First-principles data

compound, theory, remark, 298 K enthalpy of reaction [kJ/mol]
gas-phase reaction Al(C2H5)2(EtCp) → Al(EtCp) + CH3CH2CH2CH3, CCSD(T)//PBE0-D3(BJ), not checked against measurements, 15.3